DFT results

(100)-oriented tetragonal Ga<sub>3</sub>NAs<sub>2</sub> surface (I-4m2), t<sub>film</sub> = 7.6 Å by RPBE → theoretical bandgap energy 0.00 eV
Pb<sub>3</sub>Sn, film with its surfaces parallel to the (0001) planes, around 11 angstroms thick, outermost lead swapped out for germanium by DFT (r2SCAN) → work function Φ 4.57 eV
tetragonal ordered Mg<sub>0.5</sub>Zn<sub>0.5</sub>O (P-4m2), Au dopant on a Mg site, 25% Au-doped by DFT (PBE) (remark: doubtful: the moment doesn't fit the electron count, so bands are partly filled on this k-mesh) → net μ<sub>spin</sub> per cell 0.888 Bohr magnetons, largest single-site spin moment (m<sub>max</sub>) 0.304 Bohr magnetons
hexagonal Pt<sub>6</sub>Ge<sub>2</sub>Si (P-6) by PET-OMAD-S (machine-learned potential) → ΔE<sub>f</sub> -0.47 eV/atom
monoclinic ordered MgSe<sub>0.75</sub>Te<sub>0.25</sub> (Cm) by DFT (LDA) (remark: doubtful) → m<sub>h</sub>* (harmonic average over directions) 0.544 mₑ
(100)-oriented monoclinic GeSi<sub>2</sub> surface (C2/m), H-terminated 17.7 Å slab by DFT (PBE) → slab thickness between the outermost non-H nuclei 15.64 angstrom, closest contact distance among atoms other than hydrogen 2.359 angstrom
hexagonal InMnO<sub>3</sub> (P6<sub>3</sub>/mmc), neutral In-on-Mn antisite defect, 30 atoms/cell by hybrid DFT (HSE06) (remark: not the ground state) → net μ<sub>spin</sub> per cell 20 Bohr magnetons, largest single-site spin moment (m<sub>max</sub>) 3.275 Bohr magnetons
trigonal MoSSe (P-3m1), two-dimensional crystal, layer number N = 1 by MS2 (remark: doubtful) → CBM depth below vacuum 4.43 eV